[r2SCAN] Ta6Rh5Ir [Immm]: tantalum 5d density of states at the Fermi energy per eV per tantalum atom = 0.85, rhodium 4d density of states at the Fermi energy per eV per rhodium atom = 0.36, iridium 5d density of states at the Fermi energy per eV per iridium atom = 0.33
[r2SCAN] Co6Si2B [P-62m]: cobalt 3d density of states at the Fermi energy per eV per cobalt atom = 0.65, silicon 3p density of states at the Fermi energy per eV per silicon atom = 0.091, boron 2p density of states at the Fermi energy per eV per boron atom = 0.12
[r2SCAN+rVV10] rhombohedral Ag6Cl12Ir [No. 148]: silver 4d density of states at the Fermi energy per eV per silver atom = 0.49, iridium 5d density of states at the Fermi energy per eV per iridium atom = 1.22, chlorine 3p density of states at the Fermi energy per eV per chlorine atom = 0.41
[r2SCAN] cubic Al20EuV2 [No. 227]: europium 5d density of states at the Fermi energy per eV per europium atom = 0.35, europium 4f density of states at the Fermi energy per eV per europium atom = 0.39, vanadium 3d density of states at the Fermi energy per eV per vanadium atom = 0.79, aluminum 3p density of states at the Fermi energy per eV per aluminum atom = 0.17
[r2SCAN+rVV10] Bi2Cu2InO4Se2 [I4/mmm]: selenium 4p density of states at the Fermi energy per eV per selenium atom = 0.57
[r2SCAN] tetragonal Cr2GaW [No. 123]: tungsten 5d density of states at the Fermi energy per eV per tungsten atom = 0.063, chromium 3d density of states at the Fermi energy per eV per chromium atom = 0.29, gallium 4s density of states at the Fermi energy per eV per gallium atom = 0.002, gallium 4p density of states at the Fermi energy per eV per gallium atom = 0.036
[r2SCAN] HfMnAl2 [P4/mmm]: hafnium 5d density of states at the Fermi energy per eV per hafnium atom = 0.54, manganese 3d density of states at the Fermi energy per eV per manganese atom = 0.55, aluminum 3p density of states at the Fermi energy per eV per aluminum atom = 0.13
[r2SCAN] SrMgRhCu [R3m]: strontium 4d density of states at the Fermi energy per eV per strontium atom = 0.43, rhodium 4d density of states at the Fermi energy per eV per rhodium atom = 0.54, copper 3d density of states at the Fermi energy per eV per copper atom = 0.089
[r2SCAN] Sc3RhGa3Si2 [P-62m]: scandium 3d density of states at the Fermi energy per eV per scandium atom = 0.48, rhodium 4d density of states at the Fermi energy per eV per rhodium atom = 0.22, gallium 4s density of states at the Fermi energy per eV per gallium atom = 0.012, gallium 4p density of states at the Fermi energy per eV per gallium atom = 0.13, silicon 3p density of states at the Fermi energy per eV per silicon atom = 0.068
[r2SCAN+rVV10] RbCuScSe3 [Cmcm]: copper 3d density of states at the Fermi energy per eV per copper atom = 0.86, scandium 3d density of states at the Fermi energy per eV per scandium atom = 0.15, selenium 4p density of states at the Fermi energy per eV per selenium atom = 0.82
[r2SCAN] La5Sn3N [C2/m]: lanthanum 5d density of states at the Fermi energy per eV per lanthanum atom = 0.28, lanthanum 4f density of states at the Fermi energy per eV per lanthanum atom = 0.023, tin 5s density of states at the Fermi energy per eV per tin atom = 0.005, tin 5p density of states at the Fermi energy per eV per tin atom = 0.23, nitrogen 2p density of states at the Fermi energy per eV per nitrogen atom = 0.030
[r2SCAN] monoclinic Ga2Pd3Sc2 [No. 12]: scandium 3d density of states at the Fermi energy per eV per scandium atom = 0.80, palladium 4d density of states at the Fermi energy per eV per palladium atom = 0.17, gallium 4s density of states at the Fermi energy per eV per gallium atom = 0.057, gallium 4p density of states at the Fermi energy per eV per gallium atom = 0.38